Simulation summary

## rhombohedral Ag2TaNbO6 (R3, #146)
SevenNet-0 (machine-learned potential) results
bulk elastic modulus: 124 GPa

## tetragonal SnMgO2 (P4mm, #99)
LDA results
theoretical energy band gap: 1.46 eV

## trigonal HgZn3S2Te2 (P3m1, #156)
PBEsol results
volume per atom: 24.9 Å³/atom

## Mg2ZnO3 (P-3m1), +1% biaxial strain in the (11-20) plane
PBEsol results
ε⊥ (normal to the (11-20) plane): -0.564 %

## tetragonal K2TaNbO6 (P4mm, #99), uniaxial strain ∥ [100]: -0.75%
PET-MAD-S 1.6 (machine-learned potential) results
elastic strain energy: 0.668 meV atom⁻¹
longitudinal stress in uniaxial tension (+) or compression (−): -2.231 GPa

## tetragonal PdFe2CoNi8 (P4/mmm, #123)
PBE results
total magnetic moment per atom: 1.07 μ_B/atom

## monoclinic Y2HfTiO7 (Cm, #8), -2% biaxial strain parallel to (010)
GW (G₀W₀@PBE) results
theoretical smallest direct gap: 6.264 eV

## trigonal RuCo2Si6 (P-3m1, #164), +1% biaxial strain parallel to (11-20)
PBEsol results
volume per atom: 13.3 Å³/atom